DFT results

- SnBi2Se4 (R-3m), Br replacing Se: a hydrogen-like model (on r2SCAN+rVV10's band mass) (remark: a hydrogen-like estimate) distance of the deepest charge transition level from the closer band edge, calculated with HSE06 0.00 eV, ionisation energy of the Br donor (E_CBM − ED) from HSE06 0.00 eV
- willemite-type zinc germanate, O vacancy defect: the study of a defect in HSE06 (with r2SCAN's lattice and size correction) distance of the deepest charge transition level from the closer band edge, calculated with HSE06 1.81 eV
- scandium(III) telluride (Fddd), native Sc interstitial: the study of a defect in HSE06 (with r2SCAN+rVV10's lattice and size correction) distance of the deepest charge transition level from the closer band edge, calculated with HSE06 0.09 eV